Relaxed structures from a DFT study of the Se vacancy at the Se core of the 30° Shockley partial in ZnSe (F-43m)

They can include metastable forms and reference structures, such as a clean host or a free molecule. Learned potentials proposed many of the starting structures, and made any amorphous part.

The defect in the dipole's cell (Se287Zn288, charge +3, net moment 1 μB), relaxed in r2SCAN:
575
Lattice="21.4935 -19.6491 0.9503 20.2659 19.6491 -1.1305 0 0 16.0278" pbc="T T T"
Se 11.005 9.376 -0.525
Zn 27.233 10.224 -0.53
Se 27.234 12.665 -0.494
Se 15.695 6.114 -0.368
Zn 24.956 6.956 -0.412
Se 17.984 9.381 -0.373
Se 24.933 9.399 -0.432
Zn 13.331 10.189 -0.43
Zn 20.297 10.196 -0.373
Se 13.352 12.659 -0.43
Se 20.296 12.65 -0.352
Zn 15.68 13.465 -0.359
Zn 22.603 13.468 -0.381
Zn 22.724 3.676 -0.266
Se 22.662 6.122 -0.348
Zn 18.012 6.927 -0.339
Se 22.625 15.921 -0.315
Zn 18.061 16.763 -0.263
Se 25.239 -0.43 -0.072
Zn 20.593 0.402 -0.097
Zn 27.486 0.458 -0.096
Zn 25.425 -2.887 0.12
Se 30.202 -3.63 0.233
Zn 11.558 -2.914 0.195
Se 13.912 -6.961 0.31
Se 27.865 -6.958 0.253
Zn 30.184 -6.131 0.329
Zn 9.306 -6.25 0.505
Se 9.307 -3.807 0.548
Zn 32.553 -2.914 0.577
Se 37.226 -3.719 0.665
Zn 4.651 -2.886 0.799
Se 39.695 -0.425 0.818
Se 32.772 -0.419 0.86
Zn 37.41 0.417 0.862
Se 4.649 -0.443 1.01
Zn 2.403 0.443 0.993
Se 37.586 2.865 1.059
Zn 5.131 3.656 1.248
Zn 33.084 3.791 1.202
Se 33.068 6.209 1.265
Zn 30.741 0.665 1.404
Zn 7.517 6.905 1.425
Se 9.953 2.819 1.548
Se 30.756 3.031 1.452
Zn 28.412 7.018 1.456
Se 28.408 9.448 1.464
Zn 26.066 13.468 1.525
Zn 12.273 3.663 1.641
Se 12.202 6.118 1.558
Se 26.132 6.153 1.588
Zn 14.525 6.932 1.625
Se 14.505 9.39 1.582
Se 21.464 9.388 1.627
Zn 16.827 10.198 1.629
Zn 23.768 10.208 1.58
Se 16.837 12.658 1.645
Se 23.762 12.655 1.605
Se 16.956 2.855 1.732
Se 23.896 2.851 1.746
Zn 26.161 3.716 1.663
Se 19.189 6.12 1.67
Zn 21.495 6.939 1.656
Zn 19.154 13.475 1.66
Se 19.198 15.933 1.732
Zn 21.511 16.769 1.712
Se 7.968 -0.56 1.792
Zn 19.263 3.671 1.751
Se 14.831 -0.418 1.912
Se 21.768 -0.423 1.922
Se 28.704 -0.411 1.933
Zn 10.133 0.392 1.946
Zn 17.129 0.411 1.894
Zn 24.055 0.407 1.912
Se 24.257 -16.77 2.128
Zn 19.639 -15.941 2.14
Se 19.62 -3.683 2.076
Se 26.636 -3.681 2.145
Zn 14.981 -2.865 2.109
Zn 21.927 -2.874 2.075
Se 19.704 -13.492 2.209
Se 26.671 -13.533 2.249
Zn 22.024 -12.672 2.199
Se 22.044 -10.218 2.211
Zn 17.417 -9.393 2.239
Zn 24.365 -9.412 2.235
Se 24.355 -6.951 2.19
Se 17.381 -6.945 2.207
Zn 26.675 -6.154 2.239
Zn 19.692 -6.135 2.168
Se 12.684 -3.692 2.229
Zn 28.959 -2.897 2.192
Zn 15.124 -12.644 2.288
Se 29.023 -10.269 2.329
Se 15.104 -10.207 2.315
Zn 12.746 -6.14 2.31
Zn 31.338 -9.433 2.413
Se 31.353 -6.951 2.354
Zn 10.459 -9.409 2.471
Se 10.445 -6.969 2.513
Zn 33.688 -6.175 2.519
Zn 8.064 -2.827 2.513
Se 33.734 -3.696 2.584
Se 5.802 -3.741 2.739
Zn 36.085 -2.899 2.674
Zn 40.824 0.427 2.85
Se 36.243 -0.432 2.856
Zn 6.116 0.419 2.944
Zn 33.994 0.461 2.885
Se 1.345 -0.421 3.005
Zn 36.48 3.717 3.076
Se 34.156 2.888 3.183
Se 6.33 2.854 3.254
Zn 31.912 7.017 3.285
Se 29.592 6.232 3.446
Zn 8.697 3.623 3.478
Zn 29.556 3.821 3.471
Se 8.688 6.094 3.45
Zn 11.013 6.928 3.543
Se 11.012 9.399 3.482
Zn 27.239 10.248 3.479
Se 27.23 12.689 3.514
Se 15.707 6.128 3.639
Zn 24.96 6.967 3.595
Se 17.995 9.393 3.634
Se 24.94 9.411 3.575
Zn 13.339 10.202 3.578
Zn 20.308 10.21 3.634
Se 13.357 12.67 3.579
Zn 22.625 13.492 3.62
Se 13.469 2.858 3.668
Se 27.334 2.886 3.671
Zn 15.784 3.676 3.724
Zn 22.73 3.682 3.742
Se 22.668 6.129 3.661
Zn 18.023 6.939 3.668
Se 20.315 12.666 3.655
Zn 15.687 13.471 3.65
Se 22.666 15.948 3.695
Zn 18.069 16.763 3.748
Se 20.439 2.852 3.766
Se 11.382 -0.44 3.903
Se 18.301 -0.415 3.909
Se 25.239 -0.429 3.933
Zn 13.668 0.417 3.901
Zn 20.597 0.406 3.911
Zn 27.485 0.46 3.91
Se 20.774 -16.773 4.136
Zn 23.102 -15.938 4.132
Se 16.144 -3.682 4.113
Se 23.114 -3.687 4.093
Zn 18.446 -2.864 4.068
Zn 25.426 -2.887 4.127
Se 23.177 -13.488 4.201
Zn 18.568 -12.665 4.222
Zn 25.506 -12.684 4.241
Se 18.57 -10.216 4.238
Se 25.534 -10.223 4.243
Zn 20.886 -9.403 4.215
Se 20.861 -6.949 4.176
Zn 16.217 -6.131 4.209
Zn 23.177 -6.145 4.185
Se 30.204 -3.624 4.24
Zn 11.506 -2.877 4.229
Se 16.25 -13.489 4.28
Zn 13.944 -9.391 4.324
Zn 27.859 -9.419 4.313
Se 13.911 -6.95 4.303
Se 27.865 -6.944 4.259
Zn 30.186 -6.124 4.337
Se 11.63 -10.202 4.453
Zn 9.253 -6.099 4.5
Se 9.205 -3.646 4.512
Zn 32.555 -2.911 4.585
Se 37.232 -3.715 4.675
Zn 4.708 -2.865 4.765
Se 39.693 -0.426 4.846
Se 4.88 -0.406 4.899
Se 32.773 -0.416 4.868
Zn 37.411 0.42 4.879
Zn 2.581 0.436 4.967
Se 37.59 2.867 5.069
Zn 5.116 3.703 5.22
Zn 33.086 3.791 5.208
Se 33.071 6.208 5.269
Zn 30.741 0.667 5.412
Zn 7.506 6.953 5.417
Se 9.929 2.837 5.514
Se 30.757 3.032 5.458
Zn 28.414 7.023 5.461
Se 28.409 9.453 5.468
Zn 26.078 13.501 5.532
Zn 12.249 3.674 5.628
Se 12.203 6.13 5.562
Se 26.133 6.156 5.594
Zn 14.528 6.937 5.629
Se 14.51 9.397 5.589
Se 21.47 9.397 5.635
Zn 16.832 10.204 5.635
Zn 23.775 10.223 5.585
Se 23.775 12.673 5.613
Se 16.964 2.858 5.743
Zn 26.162 3.719 5.669
Se 19.193 6.126 5.679
Zn 21.498 6.947 5.662
Se 16.847 12.665 5.652
Zn 19.166 13.483 5.664
Se 19.22 15.942 5.739
Zn 21.537 16.783 5.713
Se 23.898 2.853 5.754
Zn 19.269 3.676 5.759
Se 14.841 -0.415 5.912
Se 21.772 -0.423 5.929
Se 28.704 -0.41 5.939
Zn 10.269 0.409 5.858
Zn 17.135 0.411 5.897
Zn 24.058 0.408 5.919
Se 24.271 -16.766 6.124
Se 19.619 -3.683 6.08
Zn 14.973 -2.862 6.106
Zn 21.926 -2.875 6.081
Zn 19.645 -15.942 6.15
Se 19.708 -13.493 6.219
Se 26.667 -13.493 6.249
Zn 22.029 -12.671 6.211
Se 22.047 -10.217 6.221
Zn 17.419 -9.393 6.245
Zn 24.369 -9.412 6.244
Se 24.357 -6.951 6.199
Se 17.382 -6.946 6.21
Zn 19.693 -6.135 6.174
Se 12.682 -3.7 6.219
Se 26.637 -3.68 6.153
Zn 28.959 -2.896 6.2
Zn 15.126 -12.641 6.293
Se 15.104 -10.204 6.316
Se 29.021 -10.231 6.335
Zn 26.676 -6.153 6.251
Zn 12.742 -6.141 6.307
Zn 31.344 -9.421 6.421
Se 31.356 -6.941 6.362
Zn 10.453 -9.385 6.456
Se 10.431 -6.945 6.469
Zn 33.691 -6.17 6.528
Se 33.737 -3.692 6.592
Zn 8.132 -2.85 6.605
Se 5.836 -3.701 6.745
Zn 36.088 -2.898 6.682
Zn 40.89 0.421 6.843
Se 8.198 -0.422 6.853
Se 36.241 -0.432 6.867
Zn 5.962 0.482 6.937
Zn 33.993 0.463 6.895
Se 1.436 -0.407 6.976
Zn 36.483 3.718 7.084
Se 6.286 2.902 7.234
Se 34.158 2.89 7.191
Zn 31.911 7.019 7.284
Zn 8.663 3.682 7.429
Se 8.673 6.135 7.436
Zn 29.555 3.821 7.477
Se 29.592 6.232 7.45
Zn 11.01 6.925 7.549
Se 11.014 9.397 7.49
Zn 27.235 10.24 7.483
Se 27.232 12.68 7.518
Se 15.701 6.128 7.646
Zn 24.958 6.965 7.601
Se 17.993 9.393 7.642
Se 24.936 9.409 7.582
Zn 13.339 10.2 7.585
Zn 20.307 10.21 7.64
Se 13.36 12.669 7.586
Zn 22.627 13.492 7.624
Se 13.463 2.857 7.657
Se 27.334 2.885 7.677
Zn 15.779 3.679 7.726
Zn 22.729 3.681 7.75
Se 22.665 6.128 7.668
Zn 18.019 6.939 7.675
Se 20.317 12.666 7.663
Zn 15.689 13.471 7.656
Se 22.673 15.949 7.704
Se 20.438 2.851 7.776
Zn 18.077 16.765 7.751
Se 11.465 -0.45 7.922
Se 18.304 -0.417 7.916
Se 25.238 -0.43 7.941
Zn 13.72 0.431 7.918
Zn 20.601 0.404 7.918
Zn 27.485 0.459 7.918
Se 20.79 -16.776 8.143
Zn 23.116 -15.946 8.134
Se 16.143 -3.686 8.111
Se 23.114 -3.688 8.099
Zn 18.445 -2.866 8.073
Zn 25.425 -2.888 8.134
Se 23.185 -13.493 8.211
Zn 18.569 -12.665 8.23
Se 18.57 -10.216 8.245
Zn 20.887 -9.403 8.223
Se 20.861 -6.95 8.183
Zn 16.215 -6.133 8.21
Zn 23.176 -6.147 8.193
Se 30.202 -3.624 8.248
Zn 11.541 -2.873 8.233
Se 16.25 -13.488 8.286
Zn 25.512 -12.681 8.256
Se 25.535 -10.221 8.258
Zn 13.942 -9.395 8.326
Zn 27.862 -9.422 8.335
Se 13.908 -6.954 8.3
Se 27.865 -6.946 8.272
Zn 30.186 -6.123 8.347
Se 11.625 -10.2 8.439
Zn 9.281 -6.181 8.502
Se 9.274 -3.748 8.551
Zn 32.553 -2.911 8.592
Se 37.239 -3.714 8.68
Zn 4.712 -2.857 8.761
Se 39.719 -0.423 8.833
Se 32.769 -0.417 8.873
Zn 37.43 0.419 8.877
Se 4.878 -0.404 8.957
Zn 9.402 0.344 8.977
Zn 2.575 0.434 9.005
Se 37.597 2.867 9.075
Zn 5.115 3.697 9.234
Zn 33.084 3.791 9.213
Se 33.067 6.209 9.271
Zn 30.737 0.666 9.417
Se 9.828 2.771 9.413
Se 30.755 3.032 9.464
Zn 7.521 6.915 9.451
Zn 28.411 7.013 9.468
Se 28.406 9.443 9.473
Zn 26.076 13.472 9.536
Zn 12.191 3.582 9.609
Se 12.172 6.064 9.563
Se 26.13 6.15 9.6
Zn 14.495 6.904 9.635
Se 14.496 9.37 9.595
Se 21.464 9.391 9.642
Zn 16.818 10.189 9.642
Zn 23.769 10.213 9.592
Se 23.769 12.664 9.62
Se 16.953 2.853 9.749
Zn 26.161 3.714 9.676
Se 19.187 6.121 9.685
Zn 21.493 6.941 9.669
Se 16.839 12.652 9.659
Zn 19.157 13.474 9.67
Se 19.214 15.934 9.746
Zn 21.529 16.771 9.718
Se 23.896 2.849 9.761
Zn 19.262 3.672 9.766
Se 14.866 -0.431 9.922
Se 21.77 -0.425 9.938
Se 28.702 -0.412 9.947
Zn 17.158 0.411 9.911
Zn 24.057 0.405 9.927
Se 24.27 -16.769 10.14
Se 19.619 -3.684 10.085
Zn 14.984 -2.882 10.113
Zn 21.927 -2.877 10.087
Zn 19.654 -15.946 10.156
Se 19.71 -13.496 10.226
Zn 22.031 -12.676 10.217
Se 22.046 -10.222 10.229
Zn 17.416 -9.392 10.25
Se 24.355 -6.953 10.208
Se 17.378 -6.945 10.215
Zn 19.69 -6.136 10.179
Se 12.694 -3.715 10.239
Se 26.636 -3.681 10.162
Zn 28.958 -2.898 10.208
Se 26.671 -13.502 10.27
Zn 15.123 -12.643 10.298
Se 15.101 -10.206 10.32
Zn 24.367 -9.414 10.256
Zn 12.755 -6.154 10.313
Zn 26.675 -6.154 10.261
Se 29.024 -10.259 10.354
Zn 31.341 -9.431 10.429
Se 31.354 -6.949 10.37
Zn 10.462 -9.432 10.463
Se 10.454 -6.997 10.476
Zn 33.689 -6.174 10.534
Zn 8.116 -2.896 10.543
Se 33.734 -3.696 10.597
Se 5.827 -3.725 10.746
Zn 36.085 -2.899 10.684
Se 8.307 -0.526 10.91
Se 36.24 -0.432 10.86
Zn 40.876 0.421 10.851
Zn 33.992 0.464 10.895
Se 1.417 -0.419 10.989
Zn 6.066 0.423 10.979
Zn 36.48 3.718 11.088
Se 6.286 2.849 11.25
Se 34.156 2.891 11.196
Zn 31.913 7.004 11.294
Zn 8.666 3.537 11.408
Zn 29.554 3.815 11.484
Se 8.689 6.026 11.46
Se 29.591 6.226 11.457
Zn 11.002 6.896 11.545
Se 11.006 9.371 11.494
Zn 27.233 10.221 11.492
Se 27.226 12.665 11.53
Se 15.684 6.107 11.65
Zn 24.955 6.956 11.608
Se 17.983 9.38 11.648
Se 24.932 9.399 11.588
Zn 13.33 10.185 11.589
Zn 20.297 10.199 11.646
Se 13.352 12.656 11.591
Zn 22.614 13.479 11.63
Se 13.417 2.821 11.661
Se 27.333 2.882 11.684
Zn 15.743 3.653 11.726
Se 22.662 6.122 11.674
Zn 18.004 6.924 11.68
Se 20.305 12.657 11.67
Zn 15.68 13.462 11.661
Se 22.657 15.938 11.714
Se 20.434 2.847 11.78
Zn 22.727 3.677 11.756
Zn 18.062 16.759 11.753
Se 11.399 -0.54 11.896
Se 18.304 -0.42 11.933
Se 25.237 -0.432 11.949
Zn 13.669 0.379 11.876
Zn 20.602 0.402 11.928
Zn 27.484 0.457 11.926
Se 16.152 -3.689 12.124
Se 23.112 -3.689 12.107
Zn 18.453 -2.87 12.081
Zn 25.424 -2.889 12.142
Se 20.79 -16.779 12.155
Zn 23.118 -15.95 12.15
Se 23.183 -13.499 12.222
Zn 18.565 -12.665 12.233
Zn 20.882 -9.403 12.228
Se 20.857 -6.949 12.189
Zn 16.219 -6.138 12.222
Zn 23.173 -6.148 12.201
Se 16.246 -13.487 12.292
Zn 25.51 -12.691 12.271
Se 18.565 -10.216 12.251
Se 25.535 -10.23 12.269
Zn 13.944 -9.405 12.333
Zn 27.862 -9.431 12.343
Se 13.913 -6.964 12.312
Se 27.865 -6.954 12.28
Se 30.202 -3.629 12.255
Zn 11.6 -2.907 12.293
Zn 30.184 -6.129 12.353
Se 11.63 -10.216 12.455
Zn 9.293 -6.253 12.49
Se 9.297 -3.802 12.504
Zn 32.553 -2.913 12.598
Se 37.226 -3.722 12.684
Zn 4.696 -2.902 12.76
Se 39.688 -0.429 12.826
Se 32.772 -0.418 12.879
Zn 37.407 0.419 12.877
Se 4.892 -0.438 12.973
Zn 2.564 0.417 13.001
Se 37.589 2.866 13.08
Zn 33.083 3.79 13.222
Zn 5.129 3.673 13.258
Se 33.066 6.208 13.286
Zn 30.74 0.664 13.424
Zn 7.526 6.886 13.443
Se 9.898 2.741 13.531
Se 30.755 3.03 13.472
Zn 28.41 7.006 13.475
Se 28.406 9.435 13.482
Zn 12.239 3.645 13.646
Se 12.184 6.095 13.576
Se 26.129 6.147 13.608
Zn 14.513 6.914 13.645
Se 14.496 9.375 13.602
Se 21.457 9.383 13.648
Zn 16.818 10.189 13.649
Zn 23.763 10.196 13.599
Se 23.748 12.647 13.628
Zn 26.047 13.436 13.553
Se 16.942 2.848 13.747
Zn 26.16 3.711 13.684
Se 19.181 6.114 13.689
Zn 21.488 6.932 13.675
Se 16.832 12.65 13.665
Zn 19.15 13.471 13.678
Se 19.194 15.93 13.75
Zn 21.503 16.772 13.727
Se 23.895 2.848 13.767
Zn 19.254 3.665 13.769
Se 14.822 -0.427 13.926
Se 21.77 -0.426 13.947
Zn 17.127 0.406 13.913
Zn 24.057 0.405 13.935
Zn 10.705 0.489 13.886
Se 28.704 -0.413 13.954
Se 19.619 -3.685 14.097
Zn 15.01 -2.868 14.125
Zn 21.927 -2.877 14.096
Se 24.278 -16.785 14.156
Zn 19.644 -15.942 14.161
Se 19.704 -13.493 14.231
Zn 22.024 -12.672 14.222
Se 22.043 -10.219 14.234
Se 24.354 -6.954 14.214
Se 17.379 -6.947 14.227
Zn 19.691 -6.136 14.189
Se 26.635 -3.683 14.168
Zn 28.958 -2.899 14.214
Se 26.674 -13.528 14.28
Zn 15.122 -12.643 14.307
Se 15.099 -10.206 14.334
Zn 17.414 -9.394 14.259
Zn 24.364 -9.415 14.262
Zn 12.757 -6.195 14.331
Zn 26.674 -6.156 14.266
Se 12.731 -3.748 14.264
Se 29.026 -10.285 14.354
Zn 31.339 -9.443 14.433
Se 31.351 -6.96 14.375
Zn 10.462 -9.444 14.475
Se 10.451 -7.009 14.495
Zn 33.686 -6.18 14.539
Se 33.732 -3.7 14.604
Zn 8.136 -3.531 14.557
Zn 36.082 -2.901 14.692
Se 5.78 -3.737 14.771
Zn 40.83 0.425 14.838
Se 36.239 -0.434 14.87
Zn 33.991 0.461 14.905
Se 1.357 -0.419 14.967
Zn 5.55 0.539 15.086
Zn 36.478 3.718 15.095
Se 34.154 2.888 15.204
Se 6.33 2.806 15.268
Zn 31.911 7.014 15.308
Zn 8.754 3.556 15.534
Zn 29.555 3.817 15.492
Se 8.683 6.034 15.471
Se 29.591 6.228 15.467
Zn 11.003 6.903 15.568
Se 13.447 2.837 15.68
Se 27.334 2.883 15.692
Zn 15.769 3.662 15.738
Se 20.432 2.848 15.784
Se 18.293 -0.418 15.932
Zn 13.667 0.391 15.925
Se 11.357 -0.46 15.99
Se 16.148 -3.685 16.142
Se 23.113 -3.688 16.115
Zn 18.451 -2.866 16.092
Se 20.778 -16.776 16.157
Zn 23.105 -15.944 16.156
Se 23.178 -13.494 16.222
Zn 18.563 -12.664 16.241
Zn 20.882 -9.403 16.235
Se 20.858 -6.949 16.197
Zn 16.218 -6.135 16.231
Zn 23.174 -6.146 16.206
Se 16.246 -13.488 16.3
Zn 25.509 -12.695 16.275
Se 18.566 -10.216 16.259
Se 25.534 -10.234 16.27
Zn 27.863 -9.437 16.339
Zn 13.942 -9.404 16.35
Se 11.625 -10.205 16.477
